First-principles data

Ta2PtPd (Cmmm), +1.5% biaxial strain in the (001) plane, other dimensions held by optB88-vdW (remark: without LO-TO splitting) → top optical phonon 180 cm-1
orthorhombic Mg<sub>2</sub>BaO<sub>3</sub> (Immm, no. 71), under 4 GPa by r2SCAN+D3(BJ) (remark: without LO-TO splitting) → top optical phonon 567 cm-1
monoclinic CdAgCsO<sub>2</sub> (C2/m, no. 12) by DFT (r2SCAN) (remark: without LO-TO splitting) → top optical phonon 521 cm-1
HfTeHBr (R3m) by MACE-MPA-0+D3(BJ) (machine-learned potential) (remark: without LO-TO splitting) → top optical phonon 1055 cm-1
Heusler InAu<sub>2</sub>Y by DFT-PBEsol (remark: without LO-TO splitting) → top optical phonon 152 cm-1
tetragonal In<sub>2</sub>LiSbTe<sub>2</sub> (I-4m2, no. 119), -0.75% biaxial strain parallel to (110) by hybrid DFT (HSE06) (remark: without LO-TO splitting) → top optical phonon 321 cm-1
rhombohedral WNiF<sub>6</sub> (R-3, no. 148) by SevenNet-l3i5 (machine-learned potential) (remark: without LO-TO splitting) → top optical phonon 627 cm-1
rhombohedral Cd<sub>5</sub>SeTe<sub>4</sub> (R3m, no. 160), -2% biaxial strain parallel to (0001) by PET-OMat-S (machine-learned potential) (remark: without LO-TO splitting) → top optical phonon 176 cm-1